Simulation summary

Task: estimate the hybrid DFT (HSE06) result for O interstitial in amorphous Ga-Zn-O (Ga:Zn = 1:1) (site that relaxes to a peroxide ion in charge state 0, with one O bonded to two Ga at 1.92 and 1.93 Å and the second O to two Zn at 2.04 and 2.13 Å) (remark: a learned potential made the glass; not checked against measurements, and a related check on crystals missed; a single hole may be bound too weakly; one site in one model; may include the glass's own relaxation; a lower form of another sort isn't counted).
Answer: (−/0) defect level below the bottom of the conduction band 0.96 eV and (−/0) defect level above the top of the valence band 1.87 eV

Task: estimate the hybrid DFT (HSE06) result for interstitial H in amorphous In-Si-Zn oxide (In:Si:Zn = 3:1:2) (145-atom sample no. 2) (remark: a learned potential made the glass; not checked against measurements; the RPA puts such levels lower in energy).
Answer: position of the (+1/-1) defect level below the bottom of the conduction band (energetically most favourable site for each charge, hydride centres only at -1) -0.71 eV and +1/-1 transition level depth below the conduction band edge, from the global-minimum site of each charge state -0.55 eV

Q: What does hybrid DFT (HSE06) give for H_i in a-InGaSnZnO (In:Ga:Sn:Zn = 2:1:1:2) (145-atom model no. 1) (remark: a learned potential made the glass; not checked against measurements; the RPA puts such levels lower in energy)?
A: The position of the (+1/-1) defect level below the bottom of the conduction band (energetically most favourable site for each charge, hydride centres only at -1) is -1.21 eV and the +1/-1 transition level depth below the conduction band edge, from the global-minimum site of each charge state is -0.88 eV.

Task: estimate the hybrid DFT (HSE06) result for an interstitial O2 molecule in amorphous In-Ga oxide (In:Ga = 1:5) (mean over sites beside voids) (remark: a learned potential made the glass; not checked against measurements, and a related check on crystals missed).
Answer: (2−/0) defect level below the bottom of the conduction band 0.88 eV, (−/0) defect level below the bottom of the conduction band 1.07 eV and (2−/−) defect level below the bottom of the conduction band 0.70 eV

Q: What does HISS give for an O vacancy in amorphous In-Zn oxide (In:Zn = 1:3) (153-atom sample no. 1) (remark: a learned potential made the glass; not checked against measurements)?
A: The +2/0 transition level depth below the conduction band edge, from the global-minimum site of each charge state is -0.12 eV.

Q: What does DD-PBE0 give for O interstitial in amorphous In-Ga-O (In:Ga = 1:1) (at a site where it relaxes in charge state 0 to a peroxide ion, with O–In bonds of 2.26, 2.31 and 2.41 Å on one O and 2.16 and 2.30 Å on the other) (remark: a learned potential made the glass; not checked against measurements, and a related check on crystals missed; one site in one model)?
A: The (2−/0) defect level below the bottom of the conduction band is 1.49 eV and the (2−/0) defect level above the top of the valence band is 2.01 eV.

Q: What does DD-PBE0 give for N on O's site in amorphous Ga-Zn oxide (Ga:Zn = 5:1) (at an O site originally bonded to Ga at 1.84 Å, Ga at 1.86 Å, Ga at 2.01 Å) (remark: a learned potential made the glass; not checked against measurements, and a related check on crystals missed; one site in one model; may include the glass's own relaxation; includes a lasting rearrangement of the glass)?
A: The (−/+) defect level below the bottom of the conduction band is 2.15 eV and the (−/+) defect level above the top of the valence band is 2.74 eV.

Q: What does HSE06 (relaxed in HSE06) give for N_O in amorphous Ga-Zn oxide (Ga:Zn = 1:2) (at an O position whose bonds measured 1.89 and 1.95 Å to Ga and 2.09 and 2.15 Å to Zn before the defect was created) (remark: a learned potential made the glass; not checked against measurements, and a related check on crystals missed; the RPA puts such levels lower in energy; one site in one model; may include the glass's own relaxation)?
A: The (−/+) defect level below the bottom of the conduction band is 0.93 eV.

Q: What does DD-RSH-CAM give for Hf substituting for Mo (HfMo) in 2H-molybdenum disulfide (space group P63/mmc) (remark: spin-orbit coupling matters here, and is left out; less sure for a partly filled d or f shell)?
A: The (2−/−) defect level below the bottom of the conduction band is 0.65 eV.

Task: estimate the hybrid DFT (HSE06) result for H interstitial in amorphous Sn-Zn-O (Sn:Zn = 1:1) (sample average) (remark: a learned potential made the glass; not checked against measurements; the RPA puts such levels lower in energy).
Answer: position of the (+1/-1) defect level below the bottom of the conduction band (energetically most favourable site for each charge, hydride centres only at -1) -1.06 eV

Task: estimate the HSE06 (relaxed in HSE06) result for the N_O defect in amorphous InGaZnO4 (replacing O at a site with unrelaxed neighbours Ga at 1.92 Å, Zn at 2.00 Å, Ga at 2.11 Å, In at 2.25 Å) (remark: a learned potential made the glass; not checked against measurements, and a related check on crystals missed; one site in one model; includes a lasting rearrangement of the glass).
Answer: (−/0) defect level below the bottom of the conduction band 1.33 eV and (−/0) defect level above the top of the valence band 1.13 eV

Task: estimate the hybrid DFT (HSE06) result for O interstitial in amorphous In-Zn-O (In:Zn = 1:1) (at a site where it rests at charge 0 as a peroxide ion, with O bonded to Zn at 1.99 Å, Zn at 2.16 Å, In at 2.21 Å, and O bonded to Zn at 2.12 Å, Zn at 2.19 Å, In at 2.30 Å) (remark: a learned potential made the glass; not checked against measurements, and a related check on crystals missed; the RPA puts such levels lower in energy; one site in one model; includes a lasting rearrangement of the glass).
Answer: (2−/0) defect level below the bottom of the conduction band 0.67 eV

Task: estimate the HISS result for H_O (one H on an O site) in amorphous Ga-Sn-Zn oxide with Ga:Sn:Zn = 1:2:4 (mean across sites) (remark: a learned potential made the glass; not checked against measurements; some of its traps are shallow in r2SCAN, and may ionise in a larger cell; at some sites another trap is over 1 eV lower).
Answer: (−/+) defect level below the bottom of the conduction band 0.01 eV and E_CBM − ε(+1/-1), with any energy-lowering hop made in each charge state -0.13 eV

Task: estimate the DFT (r2SCAN) result for H interstitial in amorphous In-Si-O (In:Si = 14:1) (sample average) (remark: a learned potential made the glass; not checked against measurements; the RPA puts such levels lower in energy; some of its traps are shallow in r2SCAN, and may ionise in a larger cell).
Answer: +1/-1 transition level depth below the conduction band edge, from the global-minimum site of each charge state -1.11 eV

Q: What does DD-PBE0 give for H_i in a-SnO2 (mean across sites) (remark: a learned potential made the glass; not checked against measurements)?
A: The +1/-1 charge-state transition level measured downward from the CBM (non-hydride configurations excluded at -1) is -1.20 eV.

Q: What does r2SCAN with HSE06 band edges give for Zn substituting for Mg (ZnMg) in rutile magnesium fluoride (remark: a charge may not be stable; the host's gap may be too narrow)?
A: The (2−/0) defect level below the bottom of the conduction band is 0.29 eV.

Task: estimate the DFT (r2SCAN) result for interstitial H in amorphous In-Hf oxide (In:Hf = 5:1) (mean over sites) (remark: a learned potential made the glass; not checked against measurements; the RPA puts such levels lower in energy).
Answer: +1/-1 charge-state transition level measured downward from the CBM (non-hydride configurations excluded at -1) -1.02 eV

Task: estimate the HSE06 (relaxed in HSE06) result for interstitial O in amorphous In-Ga-Zn oxide (In:Ga:Zn = 10:1:1) (at a site where it rests at charge 0 as a peroxide ion, with O bonded to In at 2.23 Å, In at 2.25 Å, and O bonded to Zn at 1.97 Å, In at 2.26 Å, In at 2.41 Å) (remark: a learned potential made the glass; not checked against measurements, and a related check on crystals missed; one site in one model).
Answer: (2−/−) defect level below the bottom of the conduction band 0.72 eV

Q: What does HISS give for missing oxygen atom in amorphous In-Ga-Sn oxide with In, Ga and Sn in the atomic ratio 4:1:1 (mean across sites) (remark: a learned potential made the glass; not checked against measurements; leaves out sites that trap nothing, so probably too deep for the whole film; some of its traps are shallow in r2SCAN, and may ionise in a larger cell)?
A: The (0/2+) defect level below the bottom of the conduction band is -0.25 eV, the E_CBM − ε(+2/0), with any energy-lowering hop made in each charge state is -0.49 eV and the depth of the +2/0 charge-transition level below the conduction-band minimum, same site for both charge states is 0.02 eV.

Task: estimate the DD-RSH-CAM result for interstitial Cr in GeSi3 (space group P-4m2) (an ordered alloy) (remark: a lower state may be missing; a less sure level; may be too deep; less sure for a partly filled d or f shell; this method missed its lab check).
Answer: (0/+) defect level below the bottom of the conduction band 0.01 eV

Q: What does HISS give for interstitial oxygen in amorphous indium gallium zinc oxide (In:Ga:Zn = 2:1:2) (where the defect of charge 0 is a peroxide species, first O coordinated to Zn at 1.95 Å and In at 2.14 Å, second to In at 2.17 and 2.34 Å) (remark: a learned potential made the glass; not checked against measurements, and a related check on crystals missed; one site in one model)?
A: The (2−/0) defect level below the bottom of the conduction band is 0.98 eV.

Q: What does hybrid DFT (HSE06) give for O substituting for Se (OSe) in cristobalite-like germanium diselenide (space group I-42d) (remark: a charge may not be stable; the carriers may be the host's own; the host's gap may be too narrow)?
A: The (2−/0) defect level below the bottom of the conduction band is 0.18 eV.

Task: estimate the r2SCAN+rVV10 + SOC result for Pd on Mo's site in free-standing monolayer 2H-MoTe2 (remark: such values missed their lab check).
Answer: (2−/−) defect level below the bottom of the conduction band -0.33 eV

Task: estimate the hybrid DFT (HSE06) result for an O vacancy in amorphous In2O3 (in cells of 150 atoms) (averaged over 6 O sites, each coordinated by 3 In) (remark: a learned potential made the glass; not checked against measurements; the RPA puts such levels lower in energy; leaves out sites that trap nothing; some of its traps are shallow in r2SCAN, and may ionise in a larger cell).
Answer: E_CBM − ε(+2/0), with any energy-lowering hop made in each charge state -1.09 eV

Task: estimate the hybrid DFT (HSE06) result for Ti substituting for Hf (TiHf) in ordered Hf0.5Zr0.5O2 (space group Cmmm) (remark: less sure for a partly filled d or f shell; the carriers may be the host's own; a charge may not be stable; the host's gap may be too narrow; this method missed its lab check).
Answer: (2−/−) defect level below the bottom of the conduction band 0.32 eV

Q: What does HSE06 (relaxed in HSE06) give for interstitial oxygen in amorphous indium gallium zinc oxide (In:Ga:Zn = 3:1:1) (at a site where it relaxes in charge state 0 to a peroxide ion, with O–In bonds of 2.26, 2.29 and 2.31 Å on one O and 2.27 and 2.28 Å on the other) (remark: a learned potential made the glass; not checked against measurements, and a related check on crystals missed; the RPA puts such levels lower in energy; one site in one model; includes a lasting rearrangement of the glass)?
A: The (2−/0) defect level below the bottom of the conduction band is 0.26 eV.

Task: estimate the DFT (r2SCAN) result for Cl occupying the oxygen site in amorphous 2:3:1 In-Ga-Zn oxide (O site, d(O–Ga) = 1.88, 2.02 Å, d(O–Zn) = 2.12 Å and d(O–In) = 2.22 Å in the defect-free cell) (remark: a learned potential made the glass; not checked against measurements; one site in one model; one of its charges may have a lower form; includes a lasting rearrangement of the glass; in a larger cell the conduction band may take its electrons).
Answer: (−/+) defect level below the bottom of the conduction band -0.88 eV

Task: estimate the HSE06 (relaxed in HSE06) result for interstitial O in amorphous In-Ga oxide (In:Ga = 3:1) (at a site where it rests at charge 0 as a peroxide ion, with O bonded to In at 2.11 Å, In at 2.13 Å, and O bonded to In at 2.12 Å, Ga at 2.14 Å) (remark: a learned potential made the glass; not checked against measurements, and a related check on crystals missed; the RPA puts such levels lower in energy; one site in one model; includes a lasting rearrangement of the glass).
Answer: (2−/0) defect level below the bottom of the conduction band 0.83 eV

Q: What does DFT (r2SCAN) give for N occupying the oxygen site in amorphous 5:1:3 In-Ga-Zn oxide (O site originally coordinated by two Zn at 1.91 and 1.99 Å and one In at 2.25 Å) (remark: a learned potential made the glass; not checked against measurements, and a related check on crystals missed; the RPA puts such levels lower in energy; one site in one model)?
A: The (−/+) defect level below the bottom of the conduction band is 0.21 eV.

Q: What does DD-RSH-CAM give for interstitial Ni in Si2ON2 (space group Cmc21) (remark: a lower state may be missing; less sure for a partly filled d or f shell; a charge may not be stable; the carriers may be the host's own; the host's gap may be too wide; this method missed its lab check)?
A: The (3−/2−) defect level below the bottom of the conduction band is 0.15 eV, the (4−/3−) defect level above the top of the valence band is 8.12 eV and the (4−/3−) defect level below the bottom of the conduction band is 0.01 eV.